First-principles data

| Compound | Space group | System | Functional | Remark | Formation enthalpy [eV per atom] |
|---|---|---|---|---|---|
| ZrSnSe4 | P2/m | sheet, 1 layer | DFT-LDA | doubtful: it includes the strain energy of another functional's geometry | -0.7 |